Computed values

InSiCN in P3m1 by r²SCAN → directionally averaged hole effective mass (harmonic mean) 0.540 m_e, VRH shear modulus G 105.2 GPa, modulus of elasticity (Hill average) 262.9 GPa, elastic stiffness constant C11 322.0 GPa, elastic stiffness constant C12 94.28 GPa